Simulation summary

Nb9Se [C2/m] by r2SCAN+rVV10 => magnetic moment per atom 0.00 Bohr magnetons per atom
AlCsGe3O8 [#2] by r2SCAN+rVV10 => calculated VBM–CBM gap 4.23 eV